DFT results

otherwise saturated H/Si(110) surface, reaction SiH2Br2(g) → SiH2Br* + Br* (dissociative adsorption) at two bonded surface atoms (bare Si and bare Si), lateral cell size 1.25 nm² | transition-state theory on HSE06-D3(BJ)//r2SCAN+rVV10 with a CCSD(T) cluster correction (remark: r2SCAN+rVV10 missed its lab check on barriers) | log10(k/s⁻¹) from the adsorbed state at 800 °C: 11.9 | log10(k/s⁻¹) from the adsorbed state at 1000 °C: 12.0
the gas-phase protolysis Ir(C2H4)2Cp + CH3OH → Ir(C2H4)2(CH3O) + CpH | ωB97M-V//ωB97X-D3(BJ) (remark: this method missed its lab check on transition metals' reaction enthalpies) | 298 K reaction enthalpy: 199.8 kJ/mol | ΔG of reaction at 100 °C and 1 bar: 191.6 kJ/mol | ΔG of reaction at 200 °C and 1 bar: 189.4 kJ/mol | ΔG of reaction at 300 °C and 1 bar: 187.2 kJ/mol | ΔG of reaction at 400 °C and 1 bar: 185.1 kJ/mol
CH2CCHCCH* dissociation to CH2CCHCC* + H* on the NiAl(110) surface exposing both Al and Ni | optB88-vdW//rev-vdW-DF2 (remark: the same calculation in rev-vdW-DF2 missed its lab check) | Ea from the adsorbed reactant: 0.94 eV | energy of the activated complex relative to the reactant in the gas phase: -1.86 eV
alpha-MoSi2, point defect Re(Mo) | PBEsol (remark: not checked against measurements) | hydrostatic strain-induced shift in formation energy at ΔV/V = -1.5%: -29 meV | hydrostatic strain-induced shift in formation energy at ΔV/V = +1.5%: 29 meV | change in defect formation energy at -2% biaxial strain in the (001) plane: 7 meV | change in defect formation energy at +2% biaxial strain in the (001) plane: -6 meV | strain-induced shift in formation energy, uniaxial stress along [100], ε = -1%: -2 meV | strain-induced shift in formation energy, uniaxial stress along [100], ε = +1%: -4 meV
wurtzite ZnO in P63mc, vacancy of Zn, in its lowest form at each charge | HSE06 (remark: not checked against measurements) | (1−/2−) charge transition level above the VBM: 1.14 eV | pressure coefficient of the (-1/-2) charge transition level with respect to the valence band edge: -4 meV/GPa | d(EC − ET)/dp, -1/-2 level: 21 meV/GPa
Cu in Fm-3m, Zn on Cu's site at the top of the slip by 1/6[11-2] on (111) | PBEsol on r2SCAN geometries (remark: not checked against measurements) | ΔE_seg (site adjacent to the fault plane, nearest position, negative = segregation favored): -0.033 eV
β-Si3N4(0001) with surface group densities of 6.0 nm⁻² (OH) and 6.0 nm⁻² (NH), reaction N-H* + Hf(NMe2)4 → N-Hf(NMe2)3* + HNMe2 (Hf(NMe2)4 = tetrakis(dimethylamido)hafnium) at a full inhibitor layer of bis(dimethylamino)dimethylsilane (bound by SiMe2(NMe2)2 + H* → SiC4H12N* + C2H7N; 2.0 per nm²), 1.50 nm² supercell, gas pressure 10 Pa | transition-state theory on r2SCAN+rVV10 (remark: not checked against measurements; a surface atom is drawn up, over an unknown barrier; from a constrained structure, not a true saddle; other bonds change too; the slab has a lower form; with estimated vibrations) | log10 of the forward prefactor in s⁻¹ at 250 °C, with the adsorbed state as the initial state: 12.4 | log10 k_fwd (k_fwd in s⁻¹, adsorbed reactant) at 250 °C: -35.0
Ru(0001), with a full layer of H in fcc hollows, Cl atom (bonded to Ru of the surface) of reacted Cl2 (split into 2 × Cl (on Ru)), coverage 0.99 per nm² | PBEsol ΔSCF on r2SCAN+rVV10 geometries (remark: not checked against measurements; other products may be lower) | Cl 2p3/2 binding energy plus the adsorbate-free surface's work function, minus the same level's binding energy for Cl bonded to Cl in gas-phase Cl2: -6.21 eV
gaseous SbI2⁻, triplet, anion of: antimony diiodide | B2GP-PLYP-D3(BJ)//ωB97X-D3(BJ) (remark: a ground state's spin is unsure) | electronic energy of the singlet state with respect to the triplet state: 0.01 eV
dissociation step *(CH3)2NNH2 → *N(CH3)2 + *NH2 on the (111) facet of Ir | harmonic transition-state theory on optB88-vdW//rev-vdW-DF2 (remark: the same calculation in rev-vdW-DF2 missed its lab check on barriers) | log10 of the forward rate constant in s⁻¹ at 200 °C: 11.9 | log10 of the forward rate constant in s⁻¹ at 300 °C: 12.1 | log10 of the forward rate constant in s⁻¹ at 400 °C: 12.2 | common logarithm of the rate constant of the back reaction in s⁻¹ per site, at 300 °C and unit coverages: 3.8 | log10 of the probability of reaction per surface impingement from the gas at 300 °C: 0.0
gaseous SnH2(NHMe2) | PBE0-D3(BJ) | R(Sn-H), central atom-ligand: 1.783 Å | R(Sn-N), central atom-ligand: 2.358 Å | central Sn atomic charge from intrinsic atomic orbitals: 0.13 e | net Bader charge on the Sn center: 0.79 e
gaseous BiF⁺, doublet, cation of: bismuth monofluoride | ωB97X-D3(BJ) | Hirshfeld charge on Bi: 1.18 e | Hirshfeld charge on F: -0.18 e | Hirshfeld spin density on Bi: 0.94 | Hirshfeld spin density on F: 0.06
gaseous ZnCl2(C2H4), name: dichloro(ethylene)zinc | r2SCAN-D4//ωB97X-D3(BJ) (remark: not checked against measurements) | IE_v: 10.10 eV | EA (vertical): 0.37 eV | adiabatic electron affinity (AEA): 1.49 eV | anion vertical detachment energy: 2.49 eV
wurtzite AlN with 8.33% In on the cation sublattice, (0001) layer biaxially strained by -2%, one Al44In4N48 quasirandom cell, no configurational averaging | LDA (remark: not checked against measurements) | unit-cell dimension a: 3.059 Å | lattice constant c: 5.068 Å
glassy In2O3, O atom (neighbours In at 2.08 Å (which has 4 O), In at 2.19 Å (4 O), In at 2.24 Å (5 O), In at 2.29 Å (7 O); 2.55 Å from the defect) at an O vacancy (charge 0; the missing O was bonded to 3 In; nearest metals In at 1.8 Å, In at 1.8 Å, In at 2.5 Å, In at 3.4 Å and In at 3.7 Å), broadening = 1 eV, energy calibrated to expt. ZnO peak | r2SCAN with a full core hole (remark: such values missed their lab check; a learned potential made the glass) | X-ray absorption onset E_onset at the O K edge (0.25 Mb criterion): 531.00 eV | O K-edge absorption centroid position in the 528–548 eV window: 538.27 eV | position of the 1st of 3 absorption peaks at the O K edge: 533.6 eV | O K-edge XAS peak position (peak 2 of 3): 540.8 eV | energy of the 3rd of 3 absorption maxima at the oxygen K edge: 544.1 eV
gas-phase dissociative electron attachment e⁻ + Si2H5(NiPr2) → SiH3SiH2N(CH(CH3)2)CHCH3⁻ (rearranged) + CH3, parent molecule: (diisopropylamino)disilane | B2GP-PLYP-D3(BJ)//ωB97X-D3(BJ) (remark: not checked against measurements) | 0 K thermochemical threshold energy: 2.18 eV
near-interface V_O at Si(001)/SiO2, interface model 2, interface 1, depth 1.4 Å into a-SiO2, 2 silicon neighbors | HSE06 (remark: one site in one model) | total spin moment in charge state 0: 0.00 μ_B | shortest Si-Si distance across the vacancy in charge state 0: 2.44 Å
single-layer NbOI2 with the NbOI2 structure, at -2% strain along the metal-oxygen chain axis with the other axis held, relaxed from a polar start | PBEsol with spin-orbit coupling (remark: not checked against measurements; it has no polar well) | vacuum-aligned VBM at Γ (upper-side vacuum): -5.067 eV | CBM at Γ vs. vacuum (top surface): -4.533 eV
amorphous mixed oxide of indium, gallium and zinc in the atomic proportions 2:1:1, Ga atom (bonded to 5 O; 3.30 Å from the defect) at interstitial H (charge +1; as a hydroxyl; nearest metals In at 2.5 Å, Ga at 2.7 Å, In at 2.7 Å, In at 2.8 Å and In at 3.1 Å) | HSE06 on r2SCAN geometries (remark: such values missed their lab check; a learned potential made the glass) | C_Q(⁷¹Ga): 14.3 MHz
SiC in F-43m, recoiling C atom, bonded to 4 Si, 184-atom cell at 0 K, kicked along [-0.08 -1 -0.75], 33° from pointing at a bonded neighbour, on a line that passes 0.5 Å from the C atom 3.0 Å ahead | r2SCAN molecular dynamics | greatest distance of the primary recoil atom from its original site for an initial kinetic energy of 11.9 eV: 1.23 Å | greatest distance of the primary recoil atom from its original site for an initial kinetic energy of 14.3 eV: 1.48 Å | greatest distance of the primary recoil atom from its original site for an initial kinetic energy of 17.2 eV: 2.02 Å | greatest distance of the primary recoil atom from its original site for an initial kinetic energy of 20.6 eV: 2.90 Å | greatest distance of the primary recoil atom from its original site for an initial kinetic energy of 24.8 eV: 3.23 Å | greatest distance of the primary recoil atom from its original site for an initial kinetic energy of 27.1 eV: 3.74 Å
gas-phase reaction RhCl(CO)2 → RhCl(CO) + CO | RPBE//PBE0-D3(BJ) (remark: not checked against measurements; spin-orbit coupling is treated only roughly) | ΔH_298K of reaction: 215.3 kJ/mol
bare (010) surface of β-Ga2O3, ligand transfer O* + CCl4 → O-CCl3* + Cl*, which hands Cl to a top Ga atom (originally bonded to 3 O), A = 1.37 nm² per surface cell | r2SCAN+rVV10 (remark: the surface is metastable, as it has a lower form) | new chlorine–gallium bond length in the product: 2.31 Å | new carbon–oxygen bond length in the product: 1.31 Å
clean Mo(110), S atom (in C6H13S; bonded to C, and to 4 Mo of the surface) of reacted HexSH (split into C6H13S (on Mo) and H (on Mo)), 0.89 nm⁻² coverage | PBEsol ΔSCF on r2SCAN+rVV10 geometries (remark: its lab check passed, but had no case like this; other products may be lower) | sulfur 2p3/2 electron binding energy below the Fermi level after calibration against a single experimental peak: 163.02 eV
amorphous mixed oxide of indium, gallium and zinc in the atomic proportions 3:1:1, O atom (bonded to 2 In and 1 Zn; 3.55 Å from the defect) at interstitial H (charge -1; as H on metal; nearest metals In at 1.9 Å, In at 2.1 Å, In at 2.9 Å, In at 3.2 Å and In at 3.7 Å) | r²SCAN (remark: not checked against measurements; a learned potential made the glass; usually not the lowest form at this charge; includes a lasting rearrangement of the glass; without the cell's charged background, about 0.2 eV higher per unit of positive charge; with the core hole its sign may differ) | O 1s XPS binding energy shift (initial-state approximation) referenced to the mean of all O sites in the defect-free film: -0.16 eV | O 1s binding energy shift in the initial-state approximation, relative to the same atom without the defect: -0.04 eV